| compound | case | theory | remark | result |
|---|---|---|---|---|
| amorphous InZnO_x (In/Zn = 5/1) | O atom (bonded to 2 In and 2 Zn; 3.21 Å from the defect) at interstitial H (charge -1; as a hydroxyl; nearest metals Zn at 2.5 Å, In at 2.6 Å, In at 2.8 Å, In at 2.9 Å and In at 2.9 Å) | HSE06 on r²SCAN geometries | such values missed their lab check; a learned potential made the glass; it may ionize in a larger cell; metals trap two of the electrons, and in HSE06 such forms are almost never as stable as charge +1; includes a lasting rearrangement of the glass | electric quadrupole coupling constant C_Q of the O-17 nucleus 2.42 MHz |
| intralayer Ti interstitial in free-standing monolayer 2H-MoTe2 | - | r²SCAN+rVV10 | such values missed their lab check | ε(-/2-) − Ev 1.62 eV; Ec − ε(-/2-) -0.45 eV; absolute (-1/-2) transition level (vacuum level = 0) -3.46 eV |
| the aqueous equilibrium [Pb(H2O)6]²⁺ ⇌ [Pb(OH)(H2O)4]⁺ + H2O + H⁺ | - | DLPNO-CCSD(T)/CBS//B3LYP-D4 plus ωB97M-V/SMD solvation with no outer waters and a literature proton hydration energy | the same calculation in ωB97M-V/SMD missed its lab check; the method's mean absolute error on like measurements is 4.4 log units | dissociation constant (pKa, 25 °C) 5.8 |
| gas-phase elimination of atomic iodine from TiOI⁺ yielding TiO⁺ | - | ωB97M-V//ωB97X-D3(BJ) | not checked against measurements; unsure, as CCSD(T) disagrees | dissociation energy at 0 K 1.93 eV |
| bare TiN(100) | reaction Ru(dmbd)(CO)3 → Ru(dmbd)(CO)2* + CO* (Ru(dmbd)(CO)3 = tricarbonyl(2,3-dimethylbutadiene)ruthenium), 1.16 nm² cell, gas at 10 Pa | transition-state theory on rev-vdW-DF2//r²SCAN+rVV10 | this method missed its lab check on sticking probabilities; with estimated vibrations | lg(k/s⁻¹) for the reaction starting from the adsorbed state, 250 °C 7.1 |
| Ge(001)–Al2O3 interface | Al atom (bonded to 4 O at 1.70 to 1.87 Å; 1.9 Å into the amorphous Al2O3 from the interface) in a stack | HSE06 ΔSCF | atoms' shifts narrowly missed their lab check; one small model of the interface; the frozen core made Al's shifts 12% off in test molecules | Al 2p XPS peak shift towards higher binding energy from the average position inside the amorphous Al2O3 0.23 eV |
| amorphous SiO2 with 4.1 OH per nm² | reaction [C7H17NO2Si]H* + MoO2Cl2 → [C7H17NO2Si]MoO2Cl* + HCl at a full inhibitor layer of (3-aminopropyl)triethoxysilane (bound by APTES + H* → SiC7H18NO2* + C2H6O; 1.4 per nm²), less one molecule per cell,, 1.45 nm² cell | rev-vdW-DF2//r²SCAN+rVV10 | not checked against measurements; one patch of a glass that a learned potential made; the slab has a lower form | apparent barrier (transition state vs. separated reactants) 0.29 eV; activation barrier from the adsorbed state 1.22 eV; energy change of reaction from isolated reactants to adsorbed products 0.14 eV; reaction energy to the fully separated products, referenced to the separated reactants 0.41 eV |
| Rh(CH2CHCH2)2* → Rh(CH2CHCH2)* + CH2CHCH2* on Al/Rh-terminated RhAl(110) | - | RPBE//rev-vdW-DF2 | - | energy barrier for the surface reaction from the adsorbed initial state 0.38 eV |